Computed values

When tetragonal LaPd2Ga2 in #129 (after r2SCAN structural relaxation) is calculated with LAK + Boltzmann transport with a constant relaxation time (remark: the same calculation in r2SCAN missed its lab check on Hall coefficients for a constant mean free path; a lower, magnetic state may exist; the mean Hall coefficient's sign depends on the scattering that is assumed; so anisotropic that a polycrystal's value can lie far from the mean), the weak-field ordinary Hall coefficient at 295 K with the magnetic field along the a axis is 0.497 ×10⁻¹⁰ m³/C, the R_H (ordinary, B → 0, B ∥ c, T = 295 K, negative if electron-like) is 1.11 ×10⁻¹⁰ m³/C and the orientationally averaged weak-field ordinary Hall coefficient at 295 K is 0.703 ×10⁻¹⁰ m³/C.
We ran PBEsol + Boltzmann transport with a constant mean free path on orthorhombic ScOsB2 in #62 (r2SCAN-relaxed structure, b < a < c) (remark: the same calculation in r2SCAN missed its lab check) and found that its weak-field ordinary Hall coefficient at 295 K with the magnetic field along the a axis is -9.85 ×10⁻¹⁰ m³/C, its ordinary low-field Hall coefficient R_H for B ∥ b at 295 K (negative for electrons) is 1.04 ×10⁻¹⁰ m³/C, its R_H (ordinary, B → 0, B ∥ c, T = 295 K, negative if electron-like) is -0.177 ×10⁻¹⁰ m³/C and its orientationally averaged weak-field ordinary Hall coefficient at 295 K is -3.00 ×10⁻¹⁰ m³/C.